First-principles data

Task: estimate the HSE06, on r²SCAN's cells result for Rh2O3 (Immm, no. 71).
Answer: pressure coefficient of the HSE06 band gap 25.2 meV per GPa and derivative of the HSE06 energy gap with respect to ln V -4.85 eV

Task: estimate the HSE06, on r²SCAN's cells result for Rh2S3 (R-3c, no. 167).
Answer: pressure coefficient of the HSE06 band gap -2.3 meV per GPa and derivative of the HSE06 energy gap with respect to ln V 0.35 eV

Q: What does HSE06, on r²SCAN+rVV10's cells give for Cs3Er2Br3Cl6 (P-3m1, no. 164) (remark: 4f levels left out)?
A: The pressure coefficient of the HSE06 band gap is -76.9 meV per GPa and the volume deformation potential a_V of the HSE06 bandgap is 1.24 eV.

Q: What does HSE06, on r²SCAN's cells give for CaCuAs (P6_3/mmc, no. 194)?
A: The pressure coefficient of the HSE06 band gap is 1.3 meV per GPa and the derivative of the HSE06 energy gap with respect to ln V is -0.08 eV.

Task: estimate the HSE06, on r²SCAN's cells result for ScAl3C3 (P6_3/mmc, no. 194).
Answer: pressure coefficient of the HSE06 band gap -6.0 meV per GPa and derivative of the HSE06 energy gap with respect to ln V 1.06 eV